Computed values

BaRu2AsP (space group No. 107), Ge on the As site, 1 of 5 replaced by r²SCAN+rVV10 => substitution energy 0.73 eV
Zr3Ti3Ge2P (space group No. 189), neutral B interstitial, relative to the pure elements, supercell of 27 atoms by MACE-MPA-0 (machine-learned potential) => formation energy 0.84 eV
Ba5Sb3 (space group No. 193) by DFT (PBEsol) => density of states within about 0.4 eV of the Fermi level 0.548 states/eV per atom
Co2ZnGe (110) surface (space group No. 123), d_slab = 4.0 Å by r²SCAN+rVV10 => magnetic moment 0.77 μB/atom
Mg4Ga2N (space group No. 141) by DFT-LDA => density of states within about 0.4 eV of the Fermi level 0.158 states/eV per atom
alpha-gallia (11-20) surface (space group No. 167), d_slab = 5.0 Å by DFT-LDA => electron affinity 5.71 eV [measured: Ga2O3 (C2/m): electron affinity = 4 eV (approximate)]
Au4Ag5InSn2 (space group No. 156) by vdW-DF-cx => density of states within about 0.4 eV of the Fermi level 0.300 states/eV per atom
Sn2GeS3, 2D form by DFT (PBEsol) => energy of mixing from GeS and SnS as such sheets 4.421 meV/atom
RbKMn2Cl6 (space group No. 65) by PET-OMat-S (machine-learned potential) => volume 25.9 Å³/atom
ZrAg4, (001) slab, slab thickness ca. 14 Å, Miller indices {110} in the underlying cubic lattice, Au substitution at the outermost Ag positions by r2SCAN meta-GGA => density of states within about 0.2 eV of the Fermi level 0.419 states/eV per atom
V4AlSe8 (001) surface (space group No. 216), d_slab = 5.0 Å by r2SCAN meta-GGA (remark: doubtful: the cell's symmetry or starting geometry may have kept it from a lower structure) => calculated band gap 0.00 eV
Hf4SSe6Te (space group No. 156), neutral vacancy on the Se sublattice (site 1 of 6), 36-atom host supercell by optB88-vdW => density of states within about 0.4 eV of the Fermi level 0.316 states/eV per atom
LaYNi4Sn2 (space group No. 187), Fe on the Ni site (next to 1 La, 4 Ni, 3 Sn and 3 Y), 1 of 16 replaced by MACE-MPA-0 (machine-learned potential) => substitution energy 0.98 eV
ScZr2Au6 (010) surface (space group No. 12), d_slab = 23.0 Å by r²SCAN+SOC => calculated band gap 0.00 eV
Sc3Ga (space group No. 221) by DFT (PBEsol) => formation energy -0.34 eV/atom
Ni2SnSb (space group P-6m2) by HSE12s => density of states within about 0.2 eV of the Fermi level 0.356 states/eV per atom, mean Fermi velocity 9.015 10⁵ m/s
germanium(IV) sulfide (GeS2) (space group No. 137), Si on the Ge site, 1 of 8 replaced by PBEsol+D3 (remark: doubtful: it includes the strain energy of another functional's geometry) => substitution energy -1.01 eV
Ta2VFe3 (space group R-3m), Zr substituting for V, 1 in 4 by SOGGA => density of states within about 0.4 eV of the Fermi level 1.212 states/eV per atom, spin polarisation near the Fermi level -11.12 %, net spin moment of the cell 14.92 μB, largest spin moment on one atom 1.427 μB
MnFeCoNi (11-20) surface (space group No. 156), d_slab = 7.3 Å by DFT (PBEsol) (remark: doubtful: the cells may differ in a second way, such as a distortion that only some of them made, so their differences needn't come from the stated change) => surface energy 3.05 J/m2
lithium hexahydridoplatinate(IV) (Li2PtH6) (space group No. 225), (111)-oriented surface, d_slab = 15.3 Å by optB88-vdW (remark: doubtful: it includes the strain energy of another functional's geometry) => surface energy 0.30 J/m2
Ti4CSb2 (space group I4/mmm) by DFT (PBEsol) => lowest optical phonon at the zone centre (negative if imaginary) 74.36 cm⁻¹
mitrofanovite Pt3Te4 (space group No. 166), Mo on the Pt site (next to 3 Pt and 3 Te), 1 of 12 replaced by r2SCAN meta-GGA => lattice constant a 4.011 Å, lattice constant c 37.46 Å, mean distance from the doped site to its 6 nearest neighbours 2.691 Å, change in volume per atom 1.495 %
Si5CGe4 (space group No. 82) by GW (G0W0@HSE06) => calculated widest gap near the Fermi level 1.245 eV, calculated gap between filled and empty levels 1.245 eV
zircon-type yttrium chromate(V), (110)-oriented surface, d_slab = 5.0 Å by r2SCAN meta-GGA => mean distance to the nearest neighbour 1.794 Å, distance between the film's outermost nuclei 4.485 Å, shortest distance between two atoms 1.672 Å
NbCrC2 (space group No. 123) by DFT (PBEsol) => density of states within about 0.4 eV of the Fermi level 0.620 states/eV per atom, spin polarisation near the Fermi level 37.18 %, largest spin moment on one atom 1.784 μB
Ag4Al5 (100) surface (space group No. 2), d_slab = 12.1 Å by r2SCAN meta-GGA => mean distance to the nearest neighbour 2.718 Å, distance between the film's outermost nuclei 11.21 Å, shortest distance between two atoms 2.677 Å
VW5Mo6 (space group No. 71), Pb on the Mo site (next to 2 V and 6 W), 1 of 12 replaced by DFT (PBEsol) (remark: doubtful: it relaxed to a cell whose proportions differ from the given one's by over 8%) => density of states within about 0.4 eV of the Fermi level 0.571 states/eV per atom
ZrAuGa (11-20) surface (space group No. 186), d_slab = 8.7 Å by AM05 => calculated band gap 0.00 eV
CuRh2O4 (space group No. 227) by r2SCAN meta-GGA => lattice constant a 8.506 Å
Sn2HgBi2 (space group P-1), (001) surface, 11.5 Å film by OFR2 (remark: doubtful: it includes the strain energy of another functional's geometry) => surface energy 0.51 J/m2
SrCa2Mg2Ga2 (11-20) surface (space group No. 166), d_slab = 7.3 Å by HSE06 hybrid DFT (remark: doubtful: it includes the strain energy of another functional's geometry) => surface energy 0.75 J/m2
TiTaVNbO8 (space group Pmm2) by r2SCAN meta-GGA => magnetic moment 0.24 μB/atom